Task: estimate the r2SCAN result for tetragonal ZnMn2PN4 (I-42m).
Answer: magnetic moment per atom 0.00 μB/atom

Q: What does r2SCAN+D3 give for HgTaS2 (R-3m)?
A: The magnetic moment per atom is 0.00 μB/atom.

Q: What does r2SCAN+rVV10 give for tetragonal Ba3TiS5 (I4/mcm)?
A: The magnetic moment per atom is 0.00 μB/atom.

Q: What does r2SCAN+D4 give for (H3O)H3SCl2 (Pm)?
A: The magnetic moment per atom is 0.00 μB/atom.

Task: estimate the r2SCAN+rVV10 result for tetragonal Cs4TlSbCl12 (P4/mmm).
Answer: magnetic moment per atom 0.00 μB/atom

Task: estimate the r2SCAN result for monoclinic VMn2FeP4 (Cc).
Answer: magnetic moment per atom 0.62 μB/atom

Q: What does r2SCAN give for CoPd2Se2 (Ibam)?
A: The magnetic moment per atom is 0.00 μB/atom.

Q: What does r2SCANh give for rhombohedral TlFe(CO3)2 (R-3)?
A: The magnetic moment per atom is 0.00 μB/atom.

Task: estimate the r2SCAN result for UZr2TaC4 (R3m).
Answer: magnetic moment per atom 0.18 μB/atom

Q: What does r2SCAN give for orthorhombic Cs2AlF7 (Cmmm)?
A: The magnetic moment per atom is 0.00 μB/atom.

Q: What does vdW-DF3-opt2 give for TlBi3O4Br4 (Amm2)?
A: The magnetic moment per atom is 0.00 μB/atom.

Q: What does r2SCAN give for hexagonal ThCo3Cu2 (P6/mmm) (remark: the magnetic order is undecided)?
A: The magnetic moment per atom is 0.59 μB/atom.

Q: What does r2SCAN give for hexagonal SrIr2ZnIn2 (P6/mmm)?
A: The magnetic moment per atom is 0.00 μB/atom.

Task: estimate the r2SCAN+U result for rhombohedral Ni6V2O11 (R-3).
Answer: magnetic moment per atom 0.00 μB/atom

Q: What does r2SCAN give for wolframite-type MgMoO4?
A: The magnetic moment per atom is 0.00 μB/atom.

Task: estimate the r2SCAN result for CdTcO3 (Pnma).
Answer: magnetic moment per atom 0.00 μB/atom